monoclinic (P21/c) Hf0.5Zr0.5O2 with Sn on 6.25% of the cation sites, clamped to the polar phase's (001) plane at 0% biaxial strain, in its own lowest orientation, one quasi-random Hf15Zr15Sn2O64 cell | r²SCAN+rVV10 | mass per unit volume 8.004 g/cm3 | effective polar phonon frequency 348 cm⁻¹
amorphous In-Ga-Zn-O (In:Ga:Zn = 3:1:2), In atom (neighbours O at 2.03, 2.14, 2.15, 2.15 and 2.35 Å; nearest metal Zn at 3.01 Å; 2.36 Å from the defect) at an O vacancy (charge +2; the missing O was bonded to 3 In and 1 Zn; nearest metals In at 2.4 Å, In at 2.4 Å, In at 2.4 Å, Zn at 2.9 Å and In at 3.2 Å) | r²SCAN (remark: such values missed their lab check, which had only other elements; a learned potential made the glass) | C_Q(¹¹⁵In) -323 MHz | asymmetry parameter η of the electric field gradient tensor 0.35
gaseous IrO2H2⁻, triplet, anion of: dihydridodioxoiridium | ωB97X-D3(BJ) (remark: a ground state's spin is unsure) | energy of zero-point vibrations 0.535 eV | lowest harmonic vibrational frequency 185 cm⁻¹ | max. harmonic vib. freq. 2262 cm⁻¹
Ta₅Ge₃B [P6₃/mcm], cell and coordinates from the r²SCAN meta-GGA | r²SCAN | (ρ₀λ)_a, constant mean free path 19.1 ×10⁻¹⁶ Ω m² | ρ₀λ product along c (constant mean free path approximation) 12.4 ×10⁻¹⁶ Ω m² | ratio λ/⟨σ⟩ of mean free path to direction-averaged conductivity (constant λ) 16.2 ×10⁻¹⁶ Ω m²
ZnNi₂Ge [Fm3̄m], cell and coordinates from the r²SCAN meta-GGA | PBEsol + Boltzmann transport with a constant relaxation time (remark: the same calculation in r2SCAN missed its lab check on Hall coefficients for a constant mean free path) | ordinary low-field Hall coefficient RH at 295 K (negative for electrons) 0.455 ×10⁻¹⁰ m³/C
H-terminated Si(110), band of the Ge-H stretch of GeH bonded to Ge and two Si (2 modes per cell) at the reacting site before the step H* + H* → H2(g) (at two bonded surface atoms (Ge-H and Ge-H)), 1.3 nm² per periodic cell | PBEsol | d_avg of the bonds involved in the stretching mode 1.548 Å
an isolated pair of neutral B and Ag atoms, lowest electronic state found, relative to the separate atoms | scalar-relativistic r²SCAN (remark: not checked against measurements) | interatomic potential at 0.125 Å 10715.0 eV | interatomic potential at 0.15 Å 7780.8 eV | interatomic potential at 0.2 Å 4605.3 eV | interatomic potential at 0.25 Å 2924.0 eV | interatomic potential at 0.3 Å 1921.7 eV | interatomic potential at 0.35 Å 1307.9 eV
H₃PO₄-mediated Nb–O bond scission in the Nb₂O₅ model cluster NbO(OH)₂-ONbO(OH)₂ in water, 1 M etchant, 3 more waters treated explicitly, bond from the metal to the incoming group forms first | r²SCAN-D4/SMD//B3LYP-D4 (remark: this method missed its lab check; includes the metal's uptake of water; the metal may hold too few waters; forms with a further bridge, which can be much lower, were left out) | ΔG of the product complex vs. separated reactants (25 °C) -13.7 kJ mol⁻¹